Computed values

* Ca2Ni3Si2 (Pmma): DFT (r2SCAN) width of hyperbolic range 0.00 eV, mean interband ε2 from 800 to 2500 nm 33
* Zr6RhPt (I4/mmm): DFT (r2SCAN) width of hyperbolic range 0.00 eV, mean interband ε2 from 800 to 2500 nm 53
* V4WMo4 (I4/mmm): DFT (r2SCAN) width of hyperbolic range 0.00 eV, mean interband ε2 from 800 to 2500 nm 41
* Ag2AuTe2 (C2/m): r2SCAN+rVV10 width of hyperbolic range 0.38 eV, mean interband ε2 from 800 to 2500 nm 14
* Mg2Pd2Pt4B (I4/mmm): DFT (r2SCAN) width of hyperbolic range 0.00 eV, mean interband ε2 from 800 to 2500 nm 36
* In2Ga4Al (Cmmm): DFT (r2SCAN) width of hyperbolic range 0.00 eV, mean interband ε2 from 800 to 2500 nm 99
* Au3InGaSb (P21/m): DFT (r2SCAN) width of hyperbolic range 0.00 eV, mean interband ε2 from 800 to 2500 nm 72
* Ho2SbO2 (I4/mmm): DFT (r2SCAN) width of hyperbolic range 1.98 eV, mean interband ε2 from 800 to 2500 nm 0.32
* Ca2Pd4AgSn3 (P-4m2): DFT (r2SCAN) width of hyperbolic range 0.00 eV, mean interband ε2 from 800 to 2500 nm 35
* Ag3Ga6Al (P-3m1): DFT (r2SCAN) width of hyperbolic range 0.00 eV, mean interband ε2 from 800 to 2500 nm 79
* Y2RhCu3Ge4 (P-4m2): DFT (r2SCAN) width of hyperbolic range 0.00 eV, mean interband ε2 from 800 to 2500 nm 34
* LaRhPd4 (Cmmm): DFT (r2SCAN) width of hyperbolic range 0.00 eV, mean interband ε2 from 800 to 2500 nm 36